Calculated properties

r2SCAN gives Ti3AlGe2 (No. 194) (remark: doubtful: it includes the strain energy of another functional's geometry) an enthalpy of formation of -0.3 eV atom⁻¹.
MACE-MPA-0 (machine-learned potential) gives Al2NP (No. 187) (remark: doubtful: it includes the strain energy of another functional's geometry) an enthalpy of formation of -0.1 eV atom⁻¹.
rVV10 gives Bi5PSe3Te3 (P3m1) an enthalpy of formation of -0.2 eV atom⁻¹.
PBEsol gives In5AlN4As2 (No. 8) an enthalpy of formation of 0.0 eV atom⁻¹.
PBE predicts that BaSnO2S (P4mm) has an enthalpy of formation of -1.7 eV atom⁻¹.
r2SCAN predicts that BaFe2HfO6 (No. 155) (remark: not the ground state; doubtful: it includes the strain energy of another functional's geometry) has an enthalpy of formation of -2.4 eV atom⁻¹.
revTPSS gives NbPtNi2Si4 (Pm) (remark: doubtful: it includes the strain energy of another functional's geometry) an enthalpy of formation of -0.4 eV atom⁻¹.
PBEsol gives Ba2SnNbO6 (P4/mmm) an enthalpy of formation of -2.6 eV atom⁻¹.